Crystal  System  Theory  Remark  Result
Si dangling bond (backed by three C) with N in place of the Si near the interface of nitrided SiO2 on the polar faces of 4H-SiC  0.7 Å into 4H-SiC from interface 1, Si face (0001) of 4H-SiC against nitrided SiO2  HSE06  one site in one model  total spin magnetic moment (q = -1) 1 μB; d_min of the N atom (bond to C, q = -1) 1.512 Å; atomic charge of N in the intrinsic atomic orbital basis, charge state -1 -0.34 e; largest atomic Hirshfeld spin population, on N, charge state -1 0.53 μB
V_O + F near the interface of m-HfO2(001) on amorphous SiO2  in the amorphous SiO2, 6.2 Å away from interface 1  HSE06  one site in one model  total spin magnetic moment (q = -1) 0.00 μB; d_min of the F atom (bond to Si, q = -1) 1.695 Å; atomic charge of F in the intrinsic atomic orbital basis, charge state -1 -0.61 e